Q: What does PBEsol give for trigonal Hg6S4SeTe (P3m1) (-2% uniaxial deformation along [11-20])?
A: The E(ε) − E(0) is 1.272 meV atom⁻¹ and the longitudinal stress in uniaxial tension (+) or compression (−) is -0.778 GPa.

Task: estimate the r²SCAN result for perovskite-type Mn4C (Pm-3m) (+1.2% uniaxial strain along [001]) (remark: doubtful).
Answer: E(ε) − E(0) 0.191 meV atom⁻¹ and longitudinal stress in uniaxial tension (+) or compression (−) 0.256 GPa

Q: What does PET-OMAD-S (machine-learned potential) give for Cu2ZnGeTe4 (I-42m) (+1% biaxial strain in the (110) plane)?
A: The E(ε) − E(0) is 1.595 meV atom⁻¹ and the direction-averaged in-plane stress σ_ip (positive for tension) is 0.925 GPa.

Task: estimate the PBEsol result for tetragonal HfScIr2 (P42/mmc) (+1.2% uniaxial deformation along [100]).
Answer: E(ε) − E(0) -5.796 meV atom⁻¹ and longitudinal stress in uniaxial tension (+) or compression (−) -2.376 GPa

Task: estimate the LDA result for orthorhombic Pb2SnS3 (Pmmn) ((001) in-plane biaxial strain of -0.5%).
Answer: E(ε) − E(0) 0.768 meV atom⁻¹ and direction-averaged in-plane stress σ_ip (positive for tension) -0.945 GPa

Task: estimate the SevenNet-l3i5 (machine-learned potential) result for rhombohedral CdHg3Zn3Te7 (R3m) ((0001) in-plane biaxial strain of +2.4%).
Answer: E(ε) − E(0) 8.197 meV atom⁻¹ and direction-averaged in-plane stress σ_ip (positive for tension) 1.577 GPa

Task: estimate the r2SCAN+D3(BJ) result for Hg3GeO4 (P1) (+1.5% biaxial strain in the (100) plane, other dimensions held).
Answer: E(ε) − E(0) 4.247 meV atom⁻¹ and direction-averaged in-plane stress σ_ip (positive for tension) 2.859 GPa

Task: estimate the PET-OMat-S (machine-learned potential) result for rhombohedral Ag7Cu (R-3m) (-3% biaxial strain in (0001), no Poisson relaxation).
Answer: E(ε) − E(0) 22.45 meV atom⁻¹ and direction-averaged in-plane stress σ_ip (positive for tension) -7.763 GPa

Q: What does PET-OMat-S (machine-learned potential) give for a 2D form of CdSnSeTe (biaxial in-plane strain ε = -1%)?
A: The E(ε) − E(0) is 0.745 meV atom⁻¹ and the average in-plane stress (tensile positive) is -0.293 N/m.

Q: What does PBEsol give for trigonal Rh3Zn2Sb (P-3m1) (under uniaxial strain of -2.4% in the [11-20] direction, other dimensions fixed) (remark: doubtful: a reported test of magnetic order or of stability may not show what is said of it)?
A: The E(ε) − E(0) is 8.015 meV atom⁻¹.

Task: estimate the PET-OMat-S (machine-learned potential) result for Ni3Sn-type Ti3In ((0001) in-plane biaxial strain of -0.5%).
Answer: E(ε) − E(0) 0.482 meV atom⁻¹ and direction-averaged in-plane stress σ_ip (positive for tension) -0.766 GPa

Task: estimate the SevenNet-l3i5 (machine-learned potential) result for monoclinic AgCuSnTe3 (P21/m) (under uniaxial strain of +1.6% in the [100] direction, other dimensions fixed).
Answer: E(ε) − E(0) 1.196 meV atom⁻¹ and longitudinal stress in uniaxial tension (+) or compression (−) 0.871 GPa

Q: What does SevenNet-l3i5 (machine-learned potential) give for BaLaCuS2Se (Cmcm) (+3% biaxial strain in the (100) plane, other dimensions held)?
A: The E(ε) − E(0) is 13.13 meV atom⁻¹ and the direction-averaged in-plane stress σ_ip (positive for tension) is 2.427 GPa.

Q: What does EAM (force field) give for monoclinic Pd3CoPtNi5 (Pm) ((001) in-plane biaxial strain of +3%)?
A: The E(ε) − E(0) is 13.59 meV atom⁻¹ and the direction-averaged in-plane stress σ_ip (positive for tension) is 5.295 GPa.

Q: What does PBEsol give for ZrIrGa5 (P4/mmm) (-2% biaxial strain in the (001) plane) (remark: doubtful)?
A: The E(ε) − E(0) is 8.562 meV atom⁻¹.

Task: estimate the PBEsol result for orthorhombic BaYb2NiO5 (Immm) (-0.75% uniaxial deformation along [001]) (remark: doubtful).
Answer: E(ε) − E(0) 0.486 meV atom⁻¹ and longitudinal stress in uniaxial tension (+) or compression (−) -1.563 GPa

Q: What does PET-OMat-S (machine-learned potential) give for orthorhombic Ti3Co2Si3 (Cmcm) (+1.2% uniaxial deformation along [010])?
A: The E(ε) − E(0) is 1.008 meV atom⁻¹ and the longitudinal stress in uniaxial tension (+) or compression (−) is 1.976 GPa.

Q: What does MACE-MPA-0 (machine-learned potential) give for SrCa7Ni4 (P1) (+1.5% biaxial strain in the (100) plane)?
A: The E(ε) − E(0) is 1.793 meV atom⁻¹ and the direction-averaged in-plane stress σ_ip (positive for tension) is 0.594 GPa.

Task: estimate the SevenNet-l3i5+D3(BJ) (machine-learned potential) result for triclinic GaB4As3PSb (P1) ((100) in-plane biaxial strain of +2%).
Answer: E(ε) − E(0) 8.071 meV atom⁻¹ and direction-averaged in-plane stress σ_ip (positive for tension) 4.188 GPa

Task: estimate the AM05 result for trigonal InGa5AsSb5 (P3m1) (-1.2% uniaxial deformation along [0001]).
Answer: E(ε) − E(0) 1.100 meV atom⁻¹ and longitudinal stress in uniaxial tension (+) or compression (−) -0.946 GPa

Q: What does r2SCAN+rVV10 give for C10H10F6ClN2P (C2/m) (+4.5% shear strain between [100] and [010])?
A: The E(ε) − E(0) is 0.105 meV atom⁻¹ and the shear stress is 0.068 GPa.

Q: What does PET-MAD-S 1.6 (machine-learned potential) give for tetragonal Sr4Zr3O10 (I4/mmm) (+2% uniaxial deformation along [110])?
A: The E(ε) − E(0) is 3.562 meV atom⁻¹ and the longitudinal stress in uniaxial tension (+) or compression (−) is 3.820 GPa.

Q: What does r²SCAN give for rocksalt scandium nitride ((110) in-plane biaxial strain of -0.75%)?
A: The E(ε) − E(0) is 2.014 meV atom⁻¹ and the direction-averaged in-plane stress σ_ip (positive for tension) is -3.831 GPa.

Task: estimate the MACE-MPA-0 (machine-learned potential) result for tetragonal La3Mg4Lu (P4/mmm) ((001) in-plane biaxial strain of +1.5%).
Answer: E(ε) − E(0) 1.954 meV atom⁻¹ and direction-averaged in-plane stress σ_ip (positive for tension) 0.718 GPa

Task: estimate the MEAM (force field) result for monoclinic Pd3Cu7 (C2/m) (under uniaxial strain of +2.4% in the [001] direction, other dimensions fixed).
Answer: E(ε) − E(0) 4.954 meV atom⁻¹ and longitudinal stress in uniaxial tension (+) or compression (−) 5.194 GPa

Task: estimate the r²SCAN result for LaAlS3 (R-3c) (-1.5% uniaxial strain along [1-100]).
Answer: E(ε) − E(0) 1.085 meV atom⁻¹ and longitudinal stress in uniaxial tension (+) or compression (−) -1.152 GPa

Q: What does PBEsol give for triclinic ordered Zn0.2Cd0.8S0.8Se0.2 (P1) (-0.5% uniaxial deformation along [010])?
A: The E(ε) − E(0) is 0.147 meV atom⁻¹ and the longitudinal stress in uniaxial tension (+) or compression (−) is -0.275 GPa.

Task: estimate the PBEsol result for Ru3OsTe4Se4 (C2/m) (-0.75% uniaxial strain along [100]).
Answer: E(ε) − E(0) 0.499 meV atom⁻¹ and longitudinal stress in uniaxial tension (+) or compression (−) -0.990 GPa

Task: estimate the PBEsol result for trigonal MoSiGe (P3212) ((11-20) in-plane biaxial strain of +0.75%).
Answer: E(ε) − E(0) 2.131 meV atom⁻¹ and direction-averaged in-plane stress σ_ip (positive for tension) 3.327 GPa

Task: estimate the PBEsol result for monoclinic FrAgSnCl2F4 (C2) (+1.6% biaxial strain in (001), no Poisson relaxation).
Answer: E(ε) − E(0) 1.594 meV atom⁻¹ and direction-averaged in-plane stress σ_ip (positive for tension) 0.621 GPa

Task: estimate the MEAM (force field) result for orthorhombic CoNi3Al4 (Pmmm) (+2% biaxial strain in (100), no Poisson relaxation).
Answer: E(ε) − E(0) 9.866 meV atom⁻¹ and direction-averaged in-plane stress σ_ip (positive for tension) 6.296 GPa

Q: What does PBEsol+D3(BJ) give for Mg2HgZnS4 (Cm) (+1.5% biaxial strain in the (010) plane)?
A: The E(ε) − E(0) is 2.848 meV atom⁻¹ and the direction-averaged in-plane stress σ_ip (positive for tension) is 1.413 GPa.